Computed values

Calculations on Ru2MoZr3Si3 (space group Amm2) with optPBE-vdW yield a DOS within ~0.2 eV of EF of 0.371 states/eV per atom.
With DFT (PBEsol), we obtain for In2Nb (space group P4/mmm) a DOS within ~0.2 eV of EF of 0.370 states/eV per atom, an average electron speed at the Fermi level of 5.798 10⁵ m/s, a GH of 30.40 GPa, a VRH-averaged elastic modulus E of 83.07 GPa, a second-order elastic constant C11 of 203.7 GPa and a second-order elastic constant C12 of 37.67 GPa.
With HSE06 hybrid DFT, we obtain for Hf2S2SeTe (space group P3m1) a DOS within ~0.2 eV of EF of 0.153 states/eV per atom.
Calculations on Pt2Nb (space group Immm) (+4.5% [100]/[001] shear strain) with r2SCAN meta-GGA yield a DOS within ~0.2 eV of EF of 0.526 states/eV per atom, an average electron speed at the Fermi level of 6.405 10⁵ m/s, an E_strained − E_unstrained of 7.839 meV per atom and a shear stress component of 3.522 GPa.
With BLYP+SOC, we obtain for Fe2PtPd (space group P4/mmm) (+0.8% biaxial strain in the (001) plane) a DOS within ~0.2 eV of EF of 0.733 states/eV per atom, a maximum atom-resolved spin moment of 2.879 μ_B and a highest atom-resolved orbital moment mL in absolute value of 0.099 μ_B.
Calculations on NbWAlCu (space group Pmm2) (on the lattice of NbWIrCu) with DFT-LDA yield a DOS within ~0.2 eV of EF of 0.700 states/eV per atom and an average electron speed at the Fermi level of 3.010 10⁵ m/s.
With r2SCAN meta-GGA, we obtain for PtGdZnGe2 (space group I-4m2) a DOS within ~0.2 eV of EF of 0.211 states/eV per atom, a degree of spin polarisation around EF of -12.63 % and a maximum atom-resolved spin moment of 7.121 μ_B.
With HSE06 hybrid DFT, we obtain for InCo2Zn (space group P4/mmm) a DOS within ~0.2 eV of EF of 0.294 states/eV per atom, an average electron speed at the Fermi level of 7.030 10⁵ m/s, a GH of 91.94 GPa, a VRH-averaged elastic modulus E of 231.6 GPa, a Poisson's ratio (Hill) of 0.260 and an isotropic aggregate VP of 5.481 km s⁻¹.
With DFT (PBEsol), we obtain for Heusler InNi2Ti a DOS within ~0.2 eV of EF of 0.866 states/eV per atom and an average electron speed at the Fermi level of 2.782 10⁵ m/s.
With DFT (PBEsol), we obtain for AgNiP (space group F-43m) a DOS within ~0.2 eV of EF of 0.647 states/eV per atom, an average electron speed at the Fermi level of 5.976 10⁵ m/s, a GH of 26.94 GPa, a VRH-averaged elastic modulus E of 75.98 GPa, a second-order elastic constant C11 of 196.7 GPa and a second-order elastic constant C12 of 113.5 GPa.
With r2SCAN meta-GGA, we obtain for Nb3C2 (space group R-3c) a DOS within ~0.2 eV of EF of 0.506 states/eV per atom.
With BEEF-vdW, we obtain for Heusler SnPd2Ti (space group Fm-3m) a DOS within ~0.2 eV of EF of 0.651 states/eV per atom and an average electron speed at the Fermi level of 3.257 10⁵ m/s.
Calculations on Ta8Cd (space group I4/mmm) with r2SCAN+SOC yield a DOS within ~0.2 eV of EF of 0.849 states/eV per atom.
With DFT-LDA, we obtain for RuRhAl2 (space group P4/mmm) a DOS within ~0.2 eV of EF of 0.442 states/eV per atom and an average electron speed at the Fermi level of 5.462 10⁵ m/s.
Calculations on α-ThSi2-type LaSi2 with BEEF-vdW yield a DOS within ~0.2 eV of EF of 0.520 states/eV per atom.
With LDA (VWN), we obtain for Y3MgN (space group Pm-3m) (remark: doubtful: the average over energy may be far from the value at the Fermi level itself, and can even change the other way) a DOS within ~0.2 eV of EF of 1.108 states/eV per atom.